Calculated properties

PBE+D3 run on layered hexagonal AlN in P63/mmc finished: lowest optical phonon at the zone centre (negative if imaginary) = 217.7 cm⁻¹, mean electronic relative permittivity = 4.654; vs observed: AlN (P63mc): electronic permittivity 4.6
PBE run on Li2ClBr in Amm2 finished: energy of formation = -1.65 eV/atom